Computed values

Formula & Space group & Functional & Magnetization M [μB/atom] \\
\hline
orthorhombic Y$_2$Co$_2$GeC & Immm & r2SCAN & 0.00 \\
MnCuGa & P-62m & r2SCAN & 0.00 \\